interstitial N at the (114)[1-10] symmetric tilt grain boundary in C11b MoSi2 (most stable interstitial site, one solute atom per 0.81 nm²) was studied in r2SCAN (remark: not checked against measurements), where its energy of the segregated solute minus that of the solute at an interstitial site in bulk MoSi2 equals -2.61 eV.

interstitial C at the coincidence interface of tetragonal MoSi2(110) with Ru(0001) (one solute atom per 1.24 nm², matched at 7:19 surface cells, rotated by 4.2°, Ru strained by 1.6% and 1.3%) was studied in RPBE (remark: not checked against measurements; an idealized interface, with no sites tried inside the Ru), where its most negative segregation energy from an interstitial site in bulk MoSi2 (negative if segregation is favoured) equals -3.30 eV.

Within PBEsol, interstitial O at the coincidence interface of tetragonal MoSi2(110) with N-terminated wurtzite AlN(000-1) (one solute atom per 0.71 nm², matched at 4:9 surface cells, rotated by 0.1°, AlN strained by -2.8% and -3.1%) (remark: not checked against measurements; an idealized interface, with no sites tried inside the AlN) is found to have a most negative segregation energy from an interstitial site in bulk MoSi2 (negative if segregation is favoured) of -4.19 eV.

tetragonal MoSi2(110)/TiN(111) CSL heterointerface (Ti-terminated TiN) with interstitial C (most stable interstitial site, one solute atom per 0.71 nm², matched at 4:9 surface cells, rotated by 0.1°, TiN strained by 0.9% and 0.6%) was studied in r2SCAN (remark: not checked against measurements; an idealized interface, with no sites tried inside the TiN), where its energy of the segregated solute minus that of the solute at an interstitial site in bulk MoSi2 equals -3.80 eV.

Within r2SCAN, interstitial H at the coincidence interface of tetragonal MoSi2(110) with β-Si3N4(0001) (one solute atom per 0.53 nm², matched at 3:1 surface cells, rotated by 29.9°, Si3N4 strained by 3.1% and 2.8%) (remark: not checked against measurements; an idealized interface, with no sites tried inside the Si3N4) is found to have a most negative segregation energy from an interstitial site in bulk MoSi2 (negative if segregation is favoured) of -1.61 eV.

Within r2SCAN, an interstitial C atom at the 3C-SiC(111)/tetragonal MoSi2(110) coincidence interface with Si termination on the SiC side (most stable interstitial site, one solute atom per 0.71 nm², matched at 4:9 surface cells, rotated by 0.1°, SiC strained by -2% and -2.3%) (remark: not checked against measurements; an idealized interface, with no sites tried inside the SiC) is found to have an energy of the segregated solute minus that of the solute at an interstitial site in bulk MoSi2 of -4.80 eV.

interstitial C at the metastable form of the coincidence interface of tetragonal MoSi2(110) with O-terminated α-quartz SiO2(0001) (one solute atom per 1.59 nm², matched at 9:7 surface cells, rotated by 19°, SiO2 strained by 4.4% and 4%) was studied in r2SCAN (remark: not checked against measurements; an idealized interface, with no sites tried inside the SiO2; the partner has distorted; the clean interface may be only metastable; may not be fully relaxed; the host has moments that may be an artifact), where its most negative segregation energy from an interstitial site in bulk MoSi2 (negative if segregation is favoured) equals -4.72 eV.

interstitial O at the coincidence interface of tetragonal MoSi2(110) with Ti(0001) (most stable interstitial site, one solute atom per 0.71 nm², matched at 4:9 surface cells, rotated by 0.1°, Ti strained by 2.8% and 2.5%) was studied in r2SCAN (remark: not checked against measurements; an idealized interface, with no sites tried inside the Ti), where its energy of the segregated solute minus that of the solute at an interstitial site in bulk MoSi2 equals -6.00 eV.

Within PBEsol, the interfacial N interstitial in the coincidence cell of tetragonal MoSi2(110) on Ta-terminated WC-type TaN(0001) (one solute atom per 0.71 nm², matched at 4:9 surface cells, rotated by 0.1°, TaN strained by 2.8% and 2.5%) (remark: not checked against measurements; an idealized interface, with no sites tried inside the TaN) is found to have a most negative segregation energy from an interstitial site in bulk MoSi2 (negative if segregation is favoured) of -4.16 eV.